Calculated properties

| Compound | Method | Remark | Valence-band offset ΔE_v (hole barrier) [eV] |
|---|---|---|---|
| amorphous Y0.7Si0.3O1.41N0.16 on GaN | r2SCAN with hybrid band edges | a learned potential made the glass | 0.50 |
| amorphous Si0.8Ti0.2O2 on 4H-SiC | r2SCAN with hybrid band edges | a learned potential made the glass | 2.984 |